r2SCAN+rVV10 run on C20H26MnN4O12S2 [P-1] finished: formation energy = -0.50 eV/atom
DFT-r2SCAN run on YScNiRu [P4mm] finished: unscreened free-carrier plasma energy ħω_p = 3.66 eV, minimum unscreened ħω_p over polarizations = 3.08 eV, first (lowest) plasmon energy = 11.55 eV, negative of the ratio of the real to the imaginary part of the permittivity at 633 nm = 0.22, total solar absorptance of an opaque surface = 41 %, daylight transmission at 10 nm thickness = 35 %
DFT-r2SCAN run on Na3Cu2SbO6 [C2/m] finished: B0 = 96 GPa
r2SCAN+U run on Sr2NiTeO6 [Fm-3m] finished: mass per unit volume = 6.12 g cm⁻³; vs lab value: Sr2NiTeO6 (monoclinic distorted perovskite, C2/m): density 6.15 g/cm³ (X-ray density, X-ray diffraction)
DFT-r2SCAN run on Fe2Ni2Ga [R-3m] finished: net magnetization = 1.33 Bohr magnetons per atom
DFT-r2SCAN run on Sr2LaOsO6 [P21/c] finished: magnitude of the La quadrupole coupling constant = 18.4 MHz, max. NQR freq. (La) = 3.85 MHz
DFT-r2SCAN run on Ti5RhIr4 [P4/mmm] finished: single-crystal elastic constant C11 = 398 GPa, single-crystal elastic constant C12 = 137 GPa, single-crystal elastic constant C13 = 177 GPa, single-crystal elastic constant C33 = 350 GPa, single-crystal elastic constant C44 = 72.6 GPa, single-crystal elastic constant C66 = 63.6 GPa
DFT-r2SCAN run on La5Ni6Ga11 [Cmmm] finished: DOS(EF) = 0.35 per eV per atom